First-principles data

Q: What does HSE06 give for Mg on Si's site next to O on C's site in 4H-SiC in P63mc (4H polytype, charge +1, spin 1/2, on the hexagonal site of C and the quasi-cubic site of Si, about C1 symmetry, nucleus: C with 3 Si at 1.85 to 1.86 Å and 1 Mg at 2.16 Å, with the most spin)?
A: The isotropic ¹³C hyperfine coupling a is 42.5 MHz, the axial ¹³C hyperfine coupling b (A∥ = a + 2b) is 48.7 MHz, the net spin on the atom (in its Voronoi cell) is 0.516 electrons, the net s spin on the atom (in its PAW sphere) is 0.015 electrons and the net p spin on the atom (in its PAW sphere) is 0.274 electrons.

Q: What does DD-PBE0 on HSE06 geometries give for Cd on C's site in C in Fd-3m (charge -1, spin 1/2, about C3v symmetry, nucleus: C with 4 C at 1.54 to 1.57 Å, 4.7 Å from the atom with the most spin, mean of 3 alike)?
A: The isotropic ¹³C hyperfine coupling a is 4.86 MHz, the axial ¹³C hyperfine coupling b (A∥ = a + 2b) is 0.45 MHz and the net spin on the atom (in its Voronoi cell) is 0.004 electrons.